DFT results

Compound, System, Functional, Result
gaseous InMe(SiMe3), name: methyl(trimethylsilyl)indium, ωB97X-D3(BJ), distance from the indium centre to a ligand carbon atom 2.177 Å; R_In–Si 2.586 Å; C–In–Si valence angle 122 degrees
gaseous In(vinyl)3, -, PBE0-D3(BJ), "R(In-C), central atom-ligand 2.139 Å; intrinsic atomic orbital charge on the central In 0.91 e; net Bader charge on the In center 1.28 e"
gaseous [InMe]2, -, PBE0-D3(BJ), "R(In-C), central atom-ligand 2.208 Å; intrinsic atomic orbital charge on the central In 0.35 e; net Bader charge on the In center 0.45 e; r(M···M) between the two central atoms 3.000 Å"
gaseous InMeCl2, -, PBE0-D3(BJ), "R(In-C), central atom-ligand 2.126 Å; R(In-Cl), central atom-ligand 2.325 Å; intrinsic atomic orbital charge on the central In 1.01 e; net Bader charge on the In center 1.46 e"
gaseous InEt, -, PBE0-D3(BJ), "R(In-C), central atom-ligand 2.249 Å; intrinsic atomic orbital charge on the central In 0.39 e; net Bader charge on the In center 0.50 e"
gaseous In(nBu)Cl2, -, PBE0-D3(BJ), "R(In-C), central atom-ligand 2.146 Å; R(In-Cl), central atom-ligand 2.327 Å; intrinsic atomic orbital charge on the central In 0.96 e; net Bader charge on the In center 1.43 e"
gaseous InMe2(NHtBu), name: (tert-butylamido)dimethylindium, ωB97X-D3(BJ), distance from the indium centre to a ligand carbon atom 2.145 Å; R_In–N 2.022 Å; C–In–C valence angle 128 degrees; smallest C–In–N valence angle 110 degrees; largest ∠C–In–N 122 degrees
gas-phase ligand-exchange reaction InCl₃ + Al(C₂H₅)₃ → In(C₂H₅)Cl₂ + Al(C₂H₅)₂Cl, -, ωB97X-D3(BJ), d(In–C) of the new bond in the first product 2.12 Å; first-product Mayer bond order for the newly created In–C bond 1.02; Hirshfeld charge of In in the first product 0.62 e; new Al–Cl bond length in the second product 2.11 Å; Mayer bond order of the second product's new aluminum–chlorine bond 1.14; net charge on Al in the second product from Hirshfeld population analysis 0.56 e
gaseous In(tBu)3, -, PBE0-D3(BJ), "R(In-C), central atom-ligand 2.217 Å; intrinsic atomic orbital charge on the central In 0.81 e; net Bader charge on the In center 1.16 e"
gaseous InMe⁺, "doublet, cation of: methylindium", ωB97X-D3(BJ), R_In–C 2.344 Å
gaseous InMe(NHtBu)⁻, "singlet, anion of: (tert-butylamido)(methyl)indium", ωB97X-D3(BJ), distance from the indium centre to a ligand carbon atom 2.287 Å; R_In–N 2.155 Å; C–In–N valence angle 89 degrees
gaseous InEt2(hmds)⁻, "doublet, anion of: (bis(trimethylsilyl)amido)diethylindium (INCA-1)", ωB97X-D3(BJ), distance from the indium centre to a ligand carbon atom 2.221 Å; R_In–N 2.212 Å; C–In–C valence angle 118 degrees; C–In–N valence angle 104 degrees
gaseous InEt3, name: triethylindium, ωB97X-D3(BJ), distance from the indium centre to a ligand carbon atom 2.160 Å; C–In–C valence angle 120 degrees
gaseous [InMe2(SH)]2, -, PBE0-D3(BJ), "R(In-C), central atom-ligand 2.147 Å; R(In-S), central atom-ligand 2.623 Å; intrinsic atomic orbital charge on the central In 0.83 e; net Bader charge on the In center 1.27 e; r(M···M) between the two central atoms 3.627 Å"
gaseous InMe(NEtMe), name: (ethylmethylamido)(methyl)indium, ωB97X-D3(BJ), distance from the indium centre to a ligand carbon atom 2.189 Å; R_In–N 2.048 Å; C–In–N valence angle 112 degrees
gaseous [InMeCl2]2, -, PBE0-D3(BJ), "R(In-C), central atom-ligand 2.123 Å; shortest In-Cl bond length (center to ligand) 2.319 Å; longest In–Cl coordination distance at the In center 2.551 Å; intrinsic atomic orbital charge on the central In 0.94 e; net Bader charge on the In center 1.48 e; r(M···M) between the two central atoms 3.582 Å"
gaseous InMe(OiPr)⁺, "singlet, cation of: isopropoxo(methyl)indium", ωB97X-D3(BJ), distance from the indium centre to a ligand carbon atom 2.075 Å; R_In–O 1.897 Å; C–In–O valence angle 173 degrees